Computed values

DFT (r2SCAN) predicts that the (10-11) facet of Ni6Zn8Ga (R-3, No. 148) (11.1 Å film) has a calculated electronic band gap of 0.00 eV.

hybrid DFT (HSE06) gives the (1 0 1) facet of Sc5Ru4Pt (P4/mmm, No. 123) (6.2 Å film) a calculated electronic band gap of 0.00 eV.

hybrid DFT (HSE06) gives Tl2ReBr6 (C2/m, No. 12) (remark: not the ground state) a calculated electronic band gap of 2.05 eV.

hybrid DFT (HSE06) predicts that the (1 0 0) facet of Na2PtSe2 (Cmc21, No. 36) (3.7 Å film) has a calculated electronic band gap of 1.85 eV.

DFT-PBEsol predicts that the (1 0 0) facet of Ba2Sr6Ca (C2/m, No. 12) (6.2 Å film) has a calculated electronic band gap of 0.00 eV.

hybrid DFT (HSE06) gives the (0 0 1) facet of Nb3MoRu (Cmcm, No. 63) (9.0 Å film) a calculated electronic band gap of 0.00 eV.

In experiments on bulk Ti2InN (Cr2AlC type, P63/mmc), the band gap is 0 eV (a metal, no gap). hybrid DFT (HSE06) predicts that the (11-20) surface of Ti2InN (P63/mmc) (6.1 Å film) has a calculated electronic band gap of 0.00 eV.

DFT (LDA) gives Rh2AgSn4 (R-3m, No. 166) a calculated electronic band gap of 0.00 eV.

r2SCAN+rVV10 gives the (10-10) facet of RhNi2Te6 (P-31m, No. 162) (17.5 Å film) a calculated electronic band gap of 0.00 eV.

hybrid DFT (HSE06) gives the (1 0 0) facet of YFe2BSi (I4mm, No. 107) (3.7 Å film) a calculated electronic band gap of 0.00 eV.

DFT-PBEsol predicts that a (10-10) film of BaSr2Au6 (about 7 Å thick ({11-20} on the underlying hexagonal axes), with Ag for the outermost Au) has a calculated electronic band gap of 0.00 eV.

r2SCAN+rVV10 gives ordered Zr0.75Ti0.25FeH (Fmm2, No. 42) (remark: doubtful) a calculated electronic band gap of 0.00 eV.

HSEsol predicts that LaLu3Co2Sn5 (Cm, No. 8) has a calculated electronic band gap of 0.00 eV.

In experiments on bulk Nb3In (Pm-3n), the band gap is 0 eV (a metal, no gap). HSE12s predicts that the (110) surface of Nb3In (P4/mmm) (7.2 Å film) has a calculated electronic band gap of 0.00 eV.

LC-ωPBE predicts that ScAgZrS4 (Imma, No. 74) has a calculated electronic band gap of 6.02 eV.

hybrid DFT (HSE06) predicts that the (1 0 0) facet of FeRhNi2 (I4/mmm, No. 139) (7.1 Å film) has a calculated electronic band gap of 0.00 eV.

HSE12 predicts that Zr6MnZn5 (Immm, No. 71) has a calculated electronic band gap of 0.00 eV.

hybrid DFT (HSE06) predicts that the (001) surface of LaRhGe (C2/m) (5.2 Å film) has a calculated electronic band gap of 0.00 eV.

B3LYP predicts that ordered In0.625Ga0.375P0.5As0.5 (Cm, No. 8) has a calculated electronic band gap of 1.28 eV.

hybrid DFT (HSE06) predicts that ZrNiIr (Imma, No. 74) has a calculated electronic band gap of 0.00 eV.

vdW-DF3-opt1 gives MgSbSe2I (C2/m, No. 12) a calculated electronic band gap of 1.25 eV.

DFT (r2SCAN) gives MnNi3Sn8 (P422, No. 89) a calculated electronic band gap of 0.00 eV.

DFT-PBEsol gives the (1 0 0) facet of Ag4Cu (P4/nmm, No. 129) (4.3 Å film) a calculated electronic band gap of 0.00 eV.

DD-RSH-CAM predicts that CsRbMgFeH6 (P3m1, No. 156) has a calculated electronic band gap of 6.81 eV.

hybrid DFT (HSE06) predicts that the (110) surface of Ta8Ru (I4/mmm) (20.7 Å film) has a calculated electronic band gap of 0.00 eV.

DFT (LDA) gives Co6HfTi2Si6 (Fmmm, No. 69) a calculated electronic band gap of 0.00 eV.

hybrid DFT (HSE06) gives the (10-10) facet of Zr3RhPd2Al3 (P-62m, No. 189) (6.2 Å film) a calculated electronic band gap of 0.00 eV.

DFT-PBEsol gives a (11-20)-oriented film of BaCu2Al (about 13 Å thick (on the ordered crystal's own axes)) a calculated electronic band gap of 0.00 eV.

HSEsol predicts that the (11-20) facet of CoPtNi3 (R3m, No. 160) (5.1 Å film) has a calculated electronic band gap of 0.00 eV.

r2SCAN+SOC predicts that VHf2TaC4 (R-3m, No. 166) has a calculated electronic band gap of 0.00 eV.

hybrid DFT (HSE06) predicts that the (1 0 0) facet of H2MnOCl2 (Pnma, No. 62) (13.3 Å film) has a calculated electronic band gap of 4.71 eV.

hybrid DFT (HSE06) gives the (11-20) facet of BaZnAl2 (R-3m, No. 166) (4.3 Å film) a calculated electronic band gap of 0.00 eV.